Within PET-OMat-S (machine-learned potential), Pd12Al3Cd (#229) is found to have a highest zone-centre vibration of the computed cell of 217.9 cm⁻¹.

The (010) surface of MgTi5N6 (C2/m) (4.5 Å film) was studied in r2SCAN, where its work function equals 3.49 eV.

ordered CsMg0.5Cd0.5Sb0.25As0.75 (#42) was studied in LDA, where its energy of mixing from Cs2MgCdAs2 and Cs2MgCdSb2 in the P-4m2 structure equals 9.332 meV/atom.

In substituting for Zn (site 4 of 5) in Hg3Zn5S8 (Pm) (1 in 10) was studied in r2SCAN, where its lattice constant a equals 6.939 Å, its lattice constant b equals 3.949 Å, its lattice constant c equals 13.10 Å, its mean distance from the doped site to its 4 nearest neighbours equals 2.515 Å and its change in volume per atom equals 2.916 %.

ordered Hf0.5Ti0.5MoN2 (#12) was studied in PET-OMat-S (machine-learned potential), where its volume equals 10.5 Å³ per atom.

Within HSE12, the (001) face of Au8Sn (#139) (8.2 Å thick) (remark: doubtful: it includes the strain energy of another functional's geometry) is found to have a surface energy of 0.89 J/m².

Within AM05, the (010) surface of Ni5Si (Cmmm) (20.4 Å film) is found to have a density of states within about 0.2 eV of the Fermi level of 1.238 states/eV per atom, a spin polarisation near the Fermi level of -17.54 % and a largest spin moment on one atom of 0.204 μB.

The (001) face of TaO2 (#14) (7.6 Å thick) was studied in PBEsol, where its density of states within about 0.2 eV of the Fermi level equals 0.329 states/eV per atom.